compound & space group & case & theory & remark & mean outward relaxation of the nearest neighbours around the defect [Å] \\
\hline
Bi₂OS₂ & Cmc2₁ & neutral bismuth monovacancy (4-fold site), periodic cell with 30 atoms & r²SCAN & doubtful: the result may have an error that comes from the set-up or the analysis & 0.939 \\